Calculated properties

Formula & Space group & Theory & Shear modulus [GPa] & Young's modulus [GPa] \\
\hline
Ni2Ga2Ge & P-3m1 & r2SCAN meta-GGA & 66 & 170 \\
Ag2Hg2SiSe3S2 & P21 & r2SCAN meta-GGA & 13 & 37 \\
NiTi(PO4)2 & C2/m & r²SCAN+U & 71 & 173 \\
CaZr(AsO4)(PO4) & I-4m2 & r2SCAN meta-GGA & 72 & 186 \\
Ti2RuIr2GeSi & I212121 & r2SCAN meta-GGA & 107 & 277 \\
MoOF4 & I4 & r²SCAN+rVV10 & 15 & 36 \\
LiTaW3Te2S6 & P63/mmc & r2SCAN meta-GGA & 33 & 81 \\
Sr6WO6F6 & R-3 & r²SCAN+rVV10 & 39 & 101 \\
Zr2GaC MAX phase & - & r2SCAN meta-GGA & 95 & 231 \\
SrCa2BiN & P4/mmm & GGA-PBEsol & 46 & 108 \\
MgHgZn2Te4 & I-4 & r²SCAN+rVV10 & 18 & 48 \\
TaNb2AuC2S & R3m & r2SCAN meta-GGA & 84 & 220 \\
Pd3AuBi2Sb6 & R-3 & r2SCAN meta-GGA & 34 & 90 \\
Ca6Zn2As2Se5 & R-3m & r²SCAN+rVV10 & 39 & 95 \\
Gd6O(CO3)6(OH)4 & P3 & r2SCAN meta-GGA & 41 & 108 \\
ordered W0.5Mo0.5O3 & P21 & r²SCAN+U & 47 & 102 \\